First-principles data

Au3Zn2Sn2 (C2/m) | r²SCAN | color coordinate L* 87 | a* 3 | b* value 0.00 | CIELAB chroma 3
Zr2Pd2In (P42/mnm) | r²SCAN | color coordinate L* 79 | a* -2 | b* value 3 | CIELAB chroma 3
Y2CSb (R-3m) | r²SCAN | color coordinate L* 76 | a* -3 | b* value 4 | CIELAB chroma 5
VW2Al (P42/mmc) | r²SCAN | color coordinate L* 80 | a* 0.00 | b* value -1 | CIELAB chroma 1
Ba2In2Bi2Sb (C2/m) | r2SCAN+rVV10 | color coordinate L* 75 | a* 2 | b* value 0.00 | CIELAB chroma 2
Ta5Al4 (P63/mcm) | r²SCAN | color coordinate L* 77 | a* 0.00 | b* value 4 | CIELAB chroma 4
Ba2CaPtO6 (Fm-3m) | r²SCAN | color coordinate L* 33 | a* 22 | b* value 3 | CIELAB chroma 23
HoHg2 (P6/mmm) | r²SCAN | color coordinate L* 77 | a* 2 | b* value 6 | CIELAB chroma 7
Sc3Ni7Zn2 (R-3m) | r²SCAN | color coordinate L* 82 | a* 4 | b* value 4 | CIELAB chroma 6
Ba3Pb5 (Cmcm) | r²SCAN | color coordinate L* 79 | a* 0.00 | b* value 1 | CIELAB chroma 1
Cu3MgNi4O12 (Im-3) | r2SCAN+U | color coordinate L* 62 | a* 9 | b* value -6 | CIELAB chroma 11
Hf4AsTe5 (C2/m) | r2SCAN+rVV10 | color coordinate L* 73 | a* 2 | b* value 13 | CIELAB chroma 13
Y3AlC3 (Pmma) | r2SCAN+rVV10 | color coordinate L* 70 | a* 1 | b* value 1 | CIELAB chroma 1
CaAlGe (P-6m2) | r²SCAN | color coordinate L* 74 | a* 0.00 | b* value 2 | CIELAB chroma 2
Pt6InGe (P4/mmm) | r²SCAN | color coordinate L* 83 | a* -2 | b* value -1 | CIELAB chroma 3
Zr3RhAl3Ge2 (P-62m) | r²SCAN | color coordinate L* 76 | a* 3 | b* value 2 | CIELAB chroma 4
BaAg2In2 (C2/c) | r²SCAN | color coordinate L* 81 | a* 2 | b* value 4 | CIELAB chroma 5
V2MoIn (P4/mmm) | r²SCAN | color coordinate L* 80 | a* -1 | b* value 0.00 | CIELAB chroma 1
CuAl (Pnma) | r²SCAN | color coordinate L* 84 | a* 1 | b* value -2 | CIELAB chroma 3
SrGaSn (P3m1) | r²SCAN | color coordinate L* 73 | a* 7 | b* value 5 | CIELAB chroma 8
Ca2Ir2ZnGa3 (Cm) | r²SCAN | color coordinate L* 80 | a* 2 | b* value 7 | CIELAB chroma 7
Zr2Co3Ga (P63/mmc) | r²SCAN | color coordinate L* 82 | a* -1 | b* value -2 | CIELAB chroma 2
Rb3Na4Au4 (Immm) | r²SCAN | color coordinate L* 63 | a* -2 | b* value 12 | CIELAB chroma 12
Ra2PdO4 (I4/mmm) | r²SCAN | color coordinate L* 63 | a* 4 | b* value 33 | CIELAB chroma 33